Computed values

Crystal	Symmetry	Case	Method	Remark	Bader charge of the Ti atom in charge state +2 [e]
BiSbTe₃	#10	Ti in an interstitial position (Tiᵢ), alloy with ordered site occupancies	r2SCAN+rVV10	this charge state isn't settled	1.32